Simulation summary

At the HISS level, MoCuAl4 [P4/mmm, no. 123] shows a density of states within about 0.4 eV of the Fermi level of 0.386 states/eV per atom.
At the HISS level, Hf4NiPd7Sn4 [P-43m] shows a density of states within about 0.4 eV of the Fermi level of 0.263 states/eV per atom.
At the HSE level, In2S [R-3m] shows a density of states within about 0.4 eV of the Fermi level of 0.287 states/eV per atom.
According to HSE, a Cl atom occupying a P lattice site in Ba4GeP [P4/mmm, no. 123] (substituted fraction x = 1/4) has a density of states within about 0.4 eV of the Fermi level of 0.515 states/eV per atom.
At the r2SCAN+SOC level, a Mg atom occupying a Ca lattice site in Ca2LaAl9 [R-3m, no. 166] (substituted fraction x = 1/8) shows a density of states within about 0.4 eV of the Fermi level of 0.411 states/eV per atom.
At the r2SCAN+D3(BJ)-ATM+SOC level, a Sb atom occupying a Bi lattice site in Au7Bi [Fm-3m, no. 225] (substituted fraction x = 1/4) shows a density of states within about 0.4 eV of the Fermi level of 0.329 states/eV per atom.
According to mTASK, La2AsSe [R-3m, no. 166] has a density of states within about 0.4 eV of the Fermi level of 0.362 states/eV per atom.
At the r2SCAN+rVV10 level, a neutral Au vacancy (site 2 of 4) in Mg2MnAu9 [P4/mmm, no. 123] (calculated in a cell of 24 atoms) shows a density of states within about 0.4 eV of the Fermi level of 0.299 states/eV per atom, a spin polarisation near the Fermi level of -10.04 %, a net spin moment of the cell of 9.432 μB and a largest spin moment on one atom of 4.512 μB.
According to r²SCAN, Mn3VCr3Ru [Pmmm, no. 47] (remark: doubtful) has a density of states within about 0.4 eV of the Fermi level of 0.454 states/eV per atom, a spin polarisation near the Fermi level of 72.25 %, a highest zone-centre vibration of the computed cell of 277.7 cm⁻¹ and a largest spin moment on one atom of 3.526 μB.
At the GGA-PBEsol level, an Au atom occupying a Cu lattice site in Ba2CuO4 [I4/mmm, no. 139] (substituted fraction x = 1/5) shows a density of states within about 0.4 eV of the Fermi level of 0.619 states/eV per atom.
According to r²SCAN, a Hg atom occupying an Au lattice site (site 2 of 2) in SrAuAs [P-6m2, no. 187] (substituted fraction x = 1/12) has a density of states within about 0.4 eV of the Fermi level of 0.149 states/eV per atom.
According to GGA-PBEsol, Ni substituting for Rh in Nb2IrRh [P4/mmm] (12.5% Ni) has a density of states within about 0.4 eV of the Fermi level of 0.807 states/eV per atom.
At the r2SCAN+SOC level, a Si atom occupying a Sn lattice site in Rh7Sn [Fm-3m, no. 225] (substituted fraction x = 1/4) shows a density of states within about 0.4 eV of the Fermi level of 1.030 states/eV per atom.
According to v2-sregTM, CaAgAl3 [I4mm, no. 107] has a density of states within about 0.4 eV of the Fermi level of 0.358 states/eV per atom.
At the GGA-PBEsol level, neutral antisite Al on the Y sublattice in MgYScAl [F-43m, no. 216] (calculated in a cell of 32 atoms) shows a density of states within about 0.4 eV of the Fermi level of 0.689 states/eV per atom.
At the GGA-PBEsol level, a Zn atom occupying an Al lattice site (next to 8 Al and 3 Mn) in Mn5Al8 [R3m, no. 160] (substituted fraction x = 1/16) shows a density of states within about 0.4 eV of the Fermi level of 0.680 states/eV per atom, a spin polarisation near the Fermi level of -13.06 %, a net spin moment of the cell of 3.731 μB and a largest spin moment on one atom of 1.572 μB.
At the r²SCAN level, Hf2TiMo3N6 [P1, no. 1] shows a density of states within about 0.4 eV of the Fermi level of 0.294 states/eV per atom.
At the LDA level, a neutral N interstitial defect in Ir2NiCu2Al3 [Cmm2, no. 35] (calculated in a cell of 32 atoms) shows a density of states within about 0.4 eV of the Fermi level of 0.503 states/eV per atom.
At the HSE level, a Mo atom occupying a Rh lattice site in Nb3Rh [Pm-3n, no. 223] (substituted fraction x = 1/8) shows a density of states within about 0.4 eV of the Fermi level of 0.548 states/eV per atom.
According to GGA-PBEsol, Pt7Cu5 [C2/m] has a density of states within about 0.4 eV of the Fermi level of 0.908 states/eV per atom, a shear modulus (Hill average) of 68.34 GPa, a Young's modulus (Hill average) of 186.9 GPa, a Poisson's ratio (Hill average) of 0.368, a longitudinal speed of sound in a polycrystal of 4.381 km/s and a transverse speed of sound in a polycrystal of 2.003 km/s.
At the r²SCAN level, a neutral Pt vacancy (8-fold site) in Ca2TaPt3Ge4 [P-4m2, no. 115] (calculated in a cell of 30 atoms) shows a density of states within about 0.4 eV of the Fermi level of 0.410 states/eV per atom.
According to r²SCAN, an Ag atom occupying a Pt lattice site in Sr6RhPt [P-31c, no. 163] (substituted fraction x = 1/4) has a density of states within about 0.4 eV of the Fermi level of 0.619 states/eV per atom.
At the OFR2 level, a Pb atom occupying a Ge lattice site (site 1 of 2) in Pd2Ge [P31m, no. 157] (substituted fraction x = 1/9) shows a density of states within about 0.4 eV of the Fermi level of 0.247 states/eV per atom.
According to vdW-DF2, Nb9Te16Se2 [Cm] (far pair) has a density of states within about 0.4 eV of the Fermi level of 0.485 states/eV per atom.
According to GGA-PBEsol, an Au atom occupying a Co lattice site (next to 9 Co and 3 Rh) in RuRh2Co2 [P3m1, no. 156] (25% Au doping) has a density of states within about 0.4 eV of the Fermi level of 1.239 states/eV per atom, a spin polarisation near the Fermi level of -8.89 %, a net spin moment of the cell of 4.87 μB and a largest spin moment on one atom of 1.763 μB.
According to r²SCAN, neutral antisite Hf on the Rh sublattice in HfZr2Rh2NiAl3 [Cm, no. 8] (calculated in a cell of 27 atoms) has a density of states within about 0.4 eV of the Fermi level of 0.520 states/eV per atom.
At the HSE level, a neutral As vacancy in Sr5BiAs2 [I4/mcm, no. 140] (calculated in a cell of 32 atoms) shows a density of states within about 0.4 eV of the Fermi level of 0.292 states/eV per atom.
At the HSE level, a Cr atom occupying an Au lattice site in A15 Ta3Au (substituted fraction x = 1/8) shows a density of states within about 0.4 eV of the Fermi level of 0.788 states/eV per atom.
According to mBEEF, CaCo4Sn6 [I-42m, no. 121] has a density of states within about 0.4 eV of the Fermi level of 0.435 states/eV per atom.
At the TASK level, NbV2Ga2 [C2/m, no. 12] shows a density of states within about 0.4 eV of the Fermi level of 0.538 states/eV per atom.
At the r2SCAN+D3(BJ) level, a N atom occupying an O lattice site in YbBi2O4I [P4/mmm, no. 123] (substituted fraction x = 1/16) shows a density of states within about 0.4 eV of the Fermi level of 1.276 states/eV per atom.
According to GGA-PBEsol, Ti6CO2 [P-31m, no. 162] has a density of states within about 0.4 eV of the Fermi level of 0.822 states/eV per atom.